compound; symmetry; system; method; remark; result
LaYCu2Si2; P-3m1; -; DFT (PBEsol); -; "density of states within about 0.2 eV of the Fermi energy 0.358 states/eV per atom; Hill shear modulus 58.36 GPa; aggregate Young's modulus Y (VRH) 145.8 GPa; elastic stiffness c11 200.1 GPa; elastic stiffness c12 52.80 GPa; elastic stiffness c13 69.90 GPa"
stannite-type CuMn2InSe4; -; under uniaxial strain of -0.5% in the [110] direction; r2SCAN meta-GGA; -; electron effective mass 0.23 mₑ
Ta2WCo5; Pmmm; -; rMS-RPBEl; -; density of states within about 0.2 eV of the Fermi energy 0.870 states/eV per atom
Ca2MoO5; I4mm; -; r2SCAN meta-GGA; -; computed Eg^dir 3.687 eV
CaTiN2; P3m1; -; RPA@r²SCAN; -; E_form -1.15 eV/atom
CaUSi4; Cm; -; SevenNet-0 (machine-learned potential); not the ground state; "Hill shear modulus 24.55 GPa; aggregate Young's modulus Y (VRH) 66.66 GPa; highest Gamma-point phonon wavenumber of the calculated cell 439.3 1/cm; relative energy vs. Pmma ordering -0.444 meV atom⁻¹; polycrystalline Poisson's ratio ν (Hill average) 0.357; polycrystalline longitudinal sound velocity 4.433 km s⁻¹"
MnNb2Se6; C2/m; -; HSE06 hybrid DFT; not the ground state; net magnetic moment μ 0.34 μB per atom
MgCoCl3I; P1; -; DFT (PBEsol); doubtful; electron effective mass 5.01 mₑ
Ti2WMn3; P4/mmm; -; MACE-MPA-0 (machine-learned potential); -; minimum optical phonon frequency ω_min at the Γ point (imaginary modes negative) 95.01 1/cm
Zr4PtGa; I422; -; BLYP; doubtful: it includes the strain energy of another functional's geometry; E_form -0.56 eV/atom
FeGa3 (iron trigallide); P4_2/mnm; +4.5% shear, axes [100] and [001]; r2SCAN meta-GGA; -; electron effective mass 0.97 mₑ
Fe3GeO4; I-42m; pressure: 1.5 GPa; HSE06 hybrid DFT; not the ground state; net magnetic moment μ 1.50 μB per atom
Ru2CoPt4Cu; P4/mmm; -1% (001) biaxial strain; PBEsol+DMFT; -; computed energy band gap 0.00 eV
PdNi3Au3In3; P3m1; -; DFT (PBEsol); -; density of states within about 0.2 eV of the Fermi energy 0.513 states/eV per atom
FeIr2Zn; P4/mmm; +1% (001) biaxial strain; WC; -; net magnetic moment μ 0.00 μB per atom
Zn5Mn2Sb; I4mm; -; HSE06 hybrid DFT; not the ground state; computed energy band gap 0.00 eV